- porous OSG (SiCOH) with CH3/Si = 2/3 (Si27C18O45H54 cell), reaction Si-O + HCl → Si-Cl + H-O of one molecule with one Si-O bond, at one 1.64 Å bond picked for a low transition state, with the attacked Si bonded to 3 O and 1 C, and the leaving O to 2 Si at an angle of 133° to the bond, in the product: r²SCAN+rVV10 (remark: the glass is a bond-switching model) Bader atomic charge Q of the attacked silicon centre 3.08 e, AIM charge on the departing oxygen atom -1.47 e, partial charge (Bader) on the molecule's Cl -0.77 e, Bader effective charge of the H atom that undergoes transfer 0.64 e
- gaseous ScCl3(C2H4)⁺, doublet, rearranged, cation of: trichloro(ethylene)scandium: ωB97X-D3(BJ) ZPVE 1.543 eV
- bare Ru(0001) slab, C atom (in C2H5; bonded to 3 H and C) of the adsorbed product of the step ZnEt2 → ZnEt* + Et*, coverage 0.99 per nm²: r²SCAN+rVV10 (remark: the product may have lower forms) bonded C–H distance 1.09 Å, r(C-C) 1.54 Å, height along the surface normal, measured from the adsorbate-free slab's topmost heavy atom 3.0 Å
- epitaxial V strained to the in-plane lattice of Cu(111), 3 monolayers: r²SCAN+rVV10 E_vac − E_F 5.50 eV, nearest-neighbor distance from the first layer to substrate Cu 2.62 Å, mean Bader charge per first-layer atom 0.21 e, size of the outermost atomic layer's Hirshfeld spin moment, per atom 0.00 μ_B, d-band center of the topmost atomic layer (E_F = 0) 0.74 eV